We ran HSE06 on r2SCAN+rVV10 geometries on 180° domain wall on (010) in ferroelectric orthorhombic Pca2_1 HfO₂ with Y substituted for Hf at the wall (tetragonal pattern retained, polar layers in registry, -2% biaxial strain perpendicular to the polar axis, charge state -1, defect at fractional (0, 0, 0) of the non-polar parent, 52 Å² of wall area per defect) (remark: not checked against measurements; uncorrected for its images' field, which can attract the wall) and found that its magnitude of the defect energy difference between the two domains is 0.001 eV.